DFT results

Rb2ZnU3S8 (R3m) | r2SCAN+rVV10 | occupied U 5f band center relative to the valence band maximum: -0.96 eV | S 3p orbital occupancy per atom: 4.6 | occupied S 3p band center relative to the valence band maximum: -2.91 eV
TlVCl3 (P63/mmc) | r2SCAN+U+rVV10 | occupied Cl 3p band center relative to the valence band maximum: -3.68 eV
InI2Br (P1) | r2SCAN+rVV10 | occupied Br 4p band center relative to the valence band maximum: -2.02 eV
RbTlTcCl6 (P-31c) | r2SCAN+rVV10 | occupied Tc 4d band center relative to the valence band maximum: -2.86 eV | Cl 3p orbital occupancy per atom: 5.4 | occupied Cl 3p band center relative to the valence band maximum: -2.14 eV
K7NbAs4 (Pmn2_1) | r2SCAN+rVV10 | occupied As 4p band center relative to the valence band maximum: -1.05 eV
CsLaSeS (R3m) | r2SCAN+rVV10 | occupied Se 4p band center relative to the valence band maximum: -0.81 eV | S 3p orbital occupancy per atom: 4.9 | occupied S 3p band center relative to the valence band maximum: -1.21 eV
BaGa2Se2S2 (Cccm) | r2SCAN+rVV10 | occupied Se 4p band center relative to the valence band maximum: -1.70 eV | S 3p orbital occupancy per atom: 4.8 | occupied S 3p band center relative to the valence band maximum: -1.97 eV
KPb2SbCl8 (P2/m) | r2SCAN+rVV10 | occupied Sb 5s band center relative to the valence band maximum: -7.45 eV | Sb 5p orbital occupancy per atom: 1.9 | Cl 3p orbital occupancy per atom: 5.5 | occupied Cl 3p band center relative to the valence band maximum: -2.50 eV
RbUCl5 (C2/c) | r2SCAN+U | occupied Cl 3p band center relative to the valence band maximum: -2.21 eV
CsMoH2Br8 (P-1) | r2SCAN+U+rVV10 | occupied Br 4p band center relative to the valence band maximum: -1.67 eV
LiAg2AsSe4 (I-4) | r2SCAN+rVV10 | occupied Se 4p band center relative to the valence band maximum: -2.63 eV
KLiPa2S5 (I4/mcm) | r2SCAN | occupied S 3p band center relative to the valence band maximum: -3.77 eV
Cs2TlMgCl5 (Immm) | r2SCAN+rVV10 | occupied Cl 3p band center relative to the valence band maximum: -1.05 eV
Ba2Ce3S8 (C2/m) | r2SCAN+rVV10 | occupied S 3p band center relative to the valence band maximum: -1.19 eV
Na5AsS4Cl2 (Amm2) | r2SCAN+rVV10 | occupied Cl 3p band center relative to the valence band maximum: -2.39 eV
TlAgCdCl6 (P-31c) | r2SCAN+rVV10 | occupied Cd 4d band center relative to the valence band maximum: -7.41 eV | Cl 3p orbital occupancy per atom: 5.5 | occupied Cl 3p band center relative to the valence band maximum: -2.39 eV
TlAgTcBr6 (P312) | r2SCAN+rVV10 | occupied Tc 4d band center relative to the valence band maximum: -3.35 eV | Br 4p orbital occupancy per atom: 5.3 | occupied Br 4p band center relative to the valence band maximum: -2.61 eV
KAgAl2Br8 (P-3) | r2SCAN+rVV10 | occupied Br 4p band center relative to the valence band maximum: -2.07 eV
Mg2GaCr3S8 (R-3m) | r2SCAN | occupied S 3p band center relative to the valence band maximum: -2.37 eV
UHBr2 (P6_3/mmc) | r2SCAN+rVV10 | occupied Br 4p band center relative to the valence band maximum: -4.60 eV
Tl3AcSc2Se6 (C2/m) | r2SCAN+rVV10 | occupied Ac 5f band center relative to the valence band maximum: -2.65 eV | Se 4p orbital occupancy per atom: 4.7 | occupied Se 4p band center relative to the valence band maximum: -2.70 eV
BaAg2SiSe2S2 (C2) | r2SCAN+rVV10 | occupied Se 4p band center relative to the valence band maximum: -3.52 eV | S 3p orbital occupancy per atom: 4.9 | occupied S 3p band center relative to the valence band maximum: -3.83 eV
BaPr2FeS5 (I4/mcm) | r2SCAN | occupied S 3p band center relative to the valence band maximum: -3.41 eV
Nb2TeS3 (Pm) | r2SCAN+rVV10 | occupied S 3p band center relative to the valence band maximum: -3.21 eV
CsPaH2Br8 (P-1) | r2SCAN+rVV10 | occupied H 1s band center relative to the valence band maximum: -4.65 eV | Br 4p orbital occupancy per atom: 5.2 | occupied Br 4p band center relative to the valence band maximum: -1.27 eV
CsAcVS4 (P2_1/m) | r2SCAN+rVV10 | occupied V 3d band center relative to the valence band maximum: -3.13 eV | S 3p orbital occupancy per atom: 4.7 | occupied S 3p band center relative to the valence band maximum: -3.20 eV
Ag2TeSe2S (Cmc2_1) | r2SCAN+rVV10 | occupied Se 4p band center relative to the valence band maximum: -2.75 eV | S 3p orbital occupancy per atom: 4.7 | occupied S 3p band center relative to the valence band maximum: -2.92 eV
ScSiTe3 (P-31m) | r2SCAN+rVV10 | occupied Te 5p band center relative to the valence band maximum: -2.08 eV
AcCuMgSe3 (P2_1/m) | r2SCAN | occupied Se 4p band center relative to the valence band maximum: -2.85 eV
Cs2US2Cl4 (C2/m) | r2SCAN+rVV10 | occupied S 3p band center relative to the valence band maximum: -0.75 eV | Cl 3p orbital occupancy per atom: 5.4 | occupied Cl 3p band center relative to the valence band maximum: -2.25 eV
BaGa2Te2S2 (Cccm) | r2SCAN+rVV10 | occupied Te 5s band center relative to the valence band maximum: -10.26 eV | Te 5p orbital occupancy per atom: 4.6 | occupied Te 5p band center relative to the valence band maximum: -1.71 eV | S 3p orbital occupancy per atom: 4.8 | occupied S 3p band center relative to the valence band maximum: -2.32 eV
Cs2Au2ThSe4 (C2/m) | r2SCAN+rVV10 | occupied Th 5f band center relative to the valence band maximum: -1.72 eV | Se 4p orbital occupancy per atom: 4.8 | occupied Se 4p band center relative to the valence band maximum: -2.68 eV